Relaxed structures from a DFT study of the aqueous cleavage of the Al-N bond of AlCl2(H2O)-NH2 (a cluster model of AlN) by HF; 3 further explicit waters

They can include metastable forms and fragments. Learned potentials proposed many of the starting structures.

The reactants' complex (1 Al, 2 Cl, 1 F, 11 H, 1 N and 4 O atoms, singlet), relaxed in B3LYP-D4 in a continuum of water:
20
pbc="F F F"
O 1.11 1.022 -0.192
Al -0.526 0.224 -0.9
Cl 0.206 0.643 -3.037
Cl -2.492 -0.826 -1.451
N -1.424 2.017 -0.838
F 1.217 0.293 2.197
O 1.842 -2.04 1.231
O -0.99 0.027 1.016
O 0.382 -1.493 -0.855
H 1.917 0.906 -0.719
H 1.324 0.795 0.776
H -0.748 2.783 -0.755
H -1.972 2.204 -1.682
H 1.489 -2.757 1.779
H -2.065 2.105 -0.045
H 1.665 -1.2 1.737
H -1.513 -0.756 1.248
H -0.2 0.072 1.648
H -0.151 -2.261 -1.116
H 0.93 -1.76 -0.043

The products' complex (1 Al, 2 Cl, 1 F, 11 H, 1 N and 4 O atoms, singlet), relaxed in B3LYP-D4 in a continuum of water:
20
pbc="F F F"
O -0.579 -1.696 0.615
Al 0.141 -2.096 -0.931
Cl -0.237 -4.145 -1.512
Cl 2.272 -1.691 -0.874
N 0.963 0.26 1.929
F -0.53 -1.059 -2.118
O -0.918 1.575 -1.592
O -2.312 0.518 0.673
O 1.292 2.178 -0.087
H 0.532 2.007 -0.696
H 0.387 -0.512 1.518
H 1.86 -0.112 2.257
H 0.466 0.679 2.722
H -1.766 -0.299 0.673
H -1.21 2.115 -2.342
H -0.792 0.668 -1.942
H -0.828 -2.411 1.217
H -1.955 1.025 -0.083
H 1.13 0.991 1.192
H 2.084 2.005 -0.618

An intermediate (1 Al, 2 Cl, 1 F, 11 H, 1 N and 4 O atoms, singlet), relaxed in B3LYP-D4 in a continuum of water:
20
pbc="F F F"
O -1.783 0.119 0.432
Al -0.573 -0.161 -1.073
Cl -1.465 1.77 -2.051
Cl -2.057 -1.602 -2.102
N 0.713 -0.362 -2.607
F 0.251 -1.441 -0.153
O 1.604 -0.412 1.86
O 0.758 1.098 -0.225
O -0.813 0.367 2.86
H -1.42 0.213 1.371
H -2.419 0.841 0.302
H 0.271 -0.195 -3.514
H 1.192 0.767 0.6
H 1.508 0.281 -2.544
H 2.493 -0.69 2.127
H 0.46 2.006 -0.06
H 1.27 -1.08 1.218
H 1.104 -1.309 -2.641
H 0.113 0.06 2.723
H -1.208 -0.269 3.477
